Computed values

With transition-state theory on HSE06-D3(BJ)//r2SCAN+rVV10, we obtain for the reaction O-H* + Y(MeCp)3 → O-Y(MeCp)2* + MeCpH (Y(MeCp)3 = tris(methylcyclopentadienyl)yttrium) at a full inhibitor layer of aniline (bound by aniline + OH* → C6H6N* + H2O; 4.2 per nm²) on amorphous HfO2 with 6.7 OH per nm² (1.19 nm² cell, gas at 10 Pa) (remark: not checked against measurements; a surface atom is drawn up, over an unknown barrier; from a constrained structure, not a true saddle; one patch of a glass that a learned potential made; with estimated vibrations) an Arrhenius activation energy for reaction from the adsorbed state (250 °C) of 3.53 eV, a common logarithm of the forward reaction rate coefficient (per second, from the adsorbed state) at 250 °C of -23.0 and a decadic logarithm of the reaction probability per incident molecule at 250 °C of -33.5.
With r2SCAN+rVV10, we obtain for the reaction Cu(dmap)2 → C10H23CuN2O2* + H* (by C-H scission, with the H going to the surface's N; Cu(dmap)2 = bis(1-dimethylamino-2-propoxo)copper) on bare TiN(100) (1.78 nm² cell) (remark: this method missed its lab check on barriers) an E_TS relative to the separated reactants of -3.01 eV.